Computed values

crystal	space group	case	method	result	expt.
CsNa5H4F2	Cmmm	-	r2SCAN	crystal density 2.306 g cm⁻³; average nearest-neighbor distance ⟨dNN⟩ 2.348 Å; a-axis lattice constant 5.361 Å; b lattice parameter 14.70 Å; cell length c 5.299 Å; avg. distance from Cs to its 6 NNs 2.707 Å	-
Mo4Sn3PbO16	R3	-	HSE06	crystal density 4.641 g cm⁻³; average nearest-neighbor distance ⟨dNN⟩ 1.824 Å; a-axis lattice constant 10.64 Å; cell length c 13.18 Å; avg. distance from Sn to its 3 NNs 2.158 Å; avg. distance from Pb to its 3 NNs 2.343 Å	-
Mg1 O6 Si1 Y2	I4/m, no. 87	-	r2SCAN	crystal density 5.332 g cm⁻³; average nearest-neighbor distance ⟨dNN⟩ 1.905 Å; a-axis lattice constant 5.221 Å; cell length c 7.454 Å; average Y-site bond length (12 nearest neighbors) 2.634 Å	-
Ga2 Se1 Te1	Pm, no. 6	-	rVV10	crystal density 5.009 g cm⁻³; average nearest-neighbor distance ⟨dNN⟩ 2.543 Å; a-axis lattice constant 6.921 Å; b lattice parameter 4.022 Å; cell length c 8.620 Å; cell angle beta (conventional cell) 107.0 deg	-
Heusler TiCo2Al	-	biaxially strained by +2.4% in the (001) plane	r2SCAN	crystal density 6.375 g cm⁻³; average nearest-neighbor distance ⟨dNN⟩ 2.537 Å; smallest first-neighbour distance of cobalt 2.537 Å; distance from cobalt to the furthest atom in its first coordination sphere 2.537 Å; ε⊥ (normal to the (001) plane) -1.819 %	-
AsTe2	P21	-	r2SCAN+D3(BJ)	crystal density 5.984 g cm⁻³; average nearest-neighbor distance ⟨dNN⟩ 2.637 Å; a-axis lattice constant 4.488 Å; b lattice parameter 11.27 Å; cell length c 7.579 Å; cell angle beta (conventional cell) 107.1 deg	-
K1 O2 Ta1	P63/mmc, no. 194	-	r2SCAN	crystal density 8.351 g cm⁻³; average nearest-neighbor distance ⟨dNN⟩ 2.267 Å; a-axis lattice constant 2.992 Å; cell length c 12.93 Å; average K-site bond length (6 nearest neighbors) 2.599 Å	-
InAl3Sb4	Pmm2	-	HSE06	crystal density 4.625 g cm⁻³; average nearest-neighbor distance ⟨dNN⟩ 2.687 Å; a-axis lattice constant 4.427 Å; b lattice parameter 8.857 Å; cell length c 6.253 Å; average Sb-site bond length (4 nearest neighbors) 2.711 Å	-
Ag1 As3 Ti2	P-4m2, no. 115	-	r2SCAN	crystal density 6.848 g cm⁻³; average nearest-neighbor distance ⟨dNN⟩ 2.638 Å; a-axis lattice constant 3.654 Å; cell length c 7.782 Å; average Ag-site bond length (8 nearest neighbors) 2.729 Å	-
Cu2 Hf1 Rh4 Zr5	I4mm, no. 107	-	r2SCAN	crystal density 9.309 g cm⁻³; average nearest-neighbor distance ⟨dNN⟩ 2.811 Å; a-axis lattice constant 4.665 Å; cell length c 19.23 Å; avg. distance from Hf to its 8 NNs 2.804 Å; avg. distance from Zr to its 8 NNs 2.836 Å	-
Al1 As4 Ga1 In2	P-4m2, no. 115	-	r2SCAN	crystal density 5.095 g cm⁻³; average nearest-neighbor distance ⟨dNN⟩ 2.515 Å; a-axis lattice constant 4.163 Å; cell length c 11.78 Å; average As-site bond length (4 nearest neighbors) 2.551 Å	-
Zr3N	P6322	-	r2SCAN	crystal density 6.522 g cm⁻³; average nearest-neighbor distance ⟨dNN⟩ 2.267 Å; a-axis lattice constant 5.665 Å; cell length c 5.270 Å; average Zr-site bond length (2 nearest neighbors) 2.267 Å	-
F6 Rh1 Sr1	R-3, no. 148	-	r2SCAN	crystal density 4.083 g cm⁻³; average nearest-neighbor distance ⟨dNN⟩ 1.981 Å; a-axis lattice constant 5.324 Å; cell length c 15.13 Å; average Sr-site bond length (6 nearest neighbors) 2.443 Å	-
SnGeO2	Pc	-	r2SCAN+rVV10	crystal density 5.366 g cm⁻³; average nearest-neighbor distance ⟨dNN⟩ 1.956 Å; a-axis lattice constant 4.892 Å; b lattice parameter 5.474 Å; cell length c 5.163 Å; cell angle beta (conventional cell) 91.50 deg	-
Ru1 Si2	I4/mcm, no. 140	-	r2SCAN	crystal density 6.211 g cm⁻³; average nearest-neighbor distance ⟨dNN⟩ 2.428 Å; a-axis lattice constant 5.565 Å; cell length c 5.429 Å; average Ru-site bond length (10 nearest neighbors) 2.553 Å	-
rock-salt GeSe	Fm-3m	-	rVV10	crystal density 5.323 g cm⁻³	GeSe (orthorhombic, Pnma): density 5.52 g/cm³
Pb1 Ti3	P63/mmc, no. 194	-	r2SCAN	crystal density 7.913 g cm⁻³; average nearest-neighbor distance ⟨dNN⟩ 2.912 Å; a-axis lattice constant 5.953 Å; cell length c 4.798 Å; average Pb-site bond length (12 nearest neighbors) 2.978 Å	-
Li2TiCl6	R-3	-	HSE06+D3	crystal density 2.333 g cm⁻³; average nearest-neighbor distance ⟨dNN⟩ 2.380 Å; a-axis lattice constant 6.187 Å; cell length c 17.68 Å; average Ti-site bond length (6 nearest neighbors) 2.338 Å	-
As1 Li6 P1	P-6m2, no. 187	superlattice period 1 + 1	PBEsol	crystal density 2.040 g cm⁻³; average nearest-neighbor distance ⟨dNN⟩ 2.480 Å; a-axis lattice constant 4.266 Å; cell length c 7.617 Å; avg. distance from P to its 11 NNs 2.633 Å; avg. distance from As to its 11 NNs 2.656 Å	-
Ir1 Ti1	Cmcm, no. 63	-	r2SCAN	crystal density 13.42 g cm⁻³; average nearest-neighbor distance ⟨dNN⟩ 2.645 Å; a-axis lattice constant 6.897 Å; b lattice parameter 8.191 Å; cell length c 4.207 Å; average distance from the Ti site to the atoms in its nearest-neighbour shell 2.750 Å	-
Cu2 Ge2 Sc1 Y1	P3m1, no. 156	-	r2SCAN	crystal density 6.401 g cm⁻³; average nearest-neighbor distance ⟨dNN⟩ 2.580 Å; a-axis lattice constant 4.177 Å; cell length c 6.975 Å; average distance from the Cu site to the atoms in its nearest-neighbour shell 2.563 Å	-
CsRb2SbF6	R3	-	r2SCAN	crystal density 4.158 g cm⁻³; average nearest-neighbor distance ⟨dNN⟩ 2.350 Å; a-axis lattice constant 6.901 Å; cell length c 15.68 Å; avg. distance from Rb to its 6 NNs 2.837 Å; avg. distance from Cs to its 6 NNs 3.007 Å	-
Ni1 Pt2 Se6	R-3, no. 148	-	r2SCAN+D3(BJ)	crystal density 8.603 g cm⁻³; average nearest-neighbor distance ⟨dNN⟩ 2.429 Å; a-axis lattice constant 6.366 Å; cell length c 15.22 Å; avg. distance from Ni to its 6 NNs 2.408 Å; avg. distance from Pt to its 6 NNs 2.506 Å	-
Mg3 Zr1	Cmmm, no. 65	-	r2SCAN	crystal density 3.055 g cm⁻³; average nearest-neighbor distance ⟨dNN⟩ 2.917 Å; a-axis lattice constant 6.262 Å; b lattice parameter 9.770 Å; cell length c 2.917 Å; average Mg-site bond length (12 nearest neighbors) 3.173 Å	-
Bi1 Na2 Se3 Te1 Y1	Pm, no. 6	-	HSE06	crystal density 5.277 g cm⁻³; average nearest-neighbor distance ⟨dNN⟩ 2.926 Å; a-axis lattice constant 7.366 Å; b lattice parameter 4.224 Å; cell length c 7.560 Å; cell angle beta (conventional cell) 108.6 deg	-
Au1 Cu1 Mg1 Pd1	Pmmm, no. 47	-	r2SCAN	crystal density 10.90 g cm⁻³; average nearest-neighbor distance ⟨dNN⟩ 2.714 Å; a-axis lattice constant 3.718 Å; b lattice parameter 3.954 Å; cell length c 4.053 Å; average Cu-site bond length (12 nearest neighbors) 2.765 Å	-
Al3 As2 In1 P2	Pmm2, no. 25	-	r2SCAN	crystal density 3.692 g cm⁻³; average nearest-neighbor distance ⟨dNN⟩ 2.433 Å; a-axis lattice constant 4.009 Å; b lattice parameter 4.022 Å; cell length c 11.37 Å; average In-site bond length (4 nearest neighbors) 2.568 Å	-
Ba2 O1 Sn1 Sr1	P4/mmm, no. 123	-	r2SCAN	crystal density 5.321 g cm⁻³; average nearest-neighbor distance ⟨dNN⟩ 2.894 Å; a-axis lattice constant 5.431 Å; cell length c 5.259 Å; avg. distance from Ba to its 2 NNs 2.715 Å; avg. distance from Sr to its 2 NNs 2.629 Å	-
Sb1 Se1 Y2	R-3m, no. 166	-	PBEsol	crystal density 6.091 g cm⁻³; average nearest-neighbor distance ⟨dNN⟩ 2.931 Å; a-axis lattice constant 4.183 Å; cell length c 20.43 Å; average Y-site bond length (6 nearest neighbors) 2.956 Å	-
P1 Ti1 W1	Pmmn, no. 59	-	PBEsol	crystal density 9.964 g cm⁻³; average nearest-neighbor distance ⟨dNN⟩ 2.460 Å; a-axis lattice constant 3.252 Å; b lattice parameter 4.040 Å; cell length c 6.664 Å; average W-site bond length (8 nearest neighbors) 2.609 Å	-
Cd4S3Te	P3m1	-	r2SCAN	crystal density 5.057 g cm⁻³; average nearest-neighbor distance ⟨dNN⟩ 2.577 Å; a-axis lattice constant 4.274 Å; cell length c 13.98 Å; average Cd-site bond length (4 nearest neighbors) 2.624 Å	-
RbTlTeSe4	Cm	-	r2SCAN	crystal density 5.480 g cm⁻³; average nearest-neighbor distance ⟨dNN⟩ 2.731 Å; a-axis lattice constant 10.87 Å; b lattice parameter 8.694 Å; cell length c 5.210 Å; cell angle beta (conventional cell) 115.5 deg	-